Computed values

## Ta7BiGa4C4 (Cm), two solute atoms near each other
DFT-HSE06 results
remark: doubtful: it includes the strain energy of another functional's geometry
pair interaction energy E_int (negative values indicate attraction): -1.710 eV

## Mg2Ag2Ga2Se5I (Cc), far configuration
DFT-r2SCAN results
remark: doubtful
pair interaction energy E_int (negative values indicate attraction): -0.018 eV

## Ti4MoRh11 (Ama2), far configuration
DFT (LDA) results
remark: doubtful: it includes the strain energy of another functional's geometry
pair interaction energy E_int (negative values indicate attraction): 0.145 eV

## CoNi6Ge (Cm), close pair
DFT-HSE06 results
remark: doubtful: it includes the strain energy of another functional's geometry
pair interaction energy E_int (negative values indicate attraction): -0.198 eV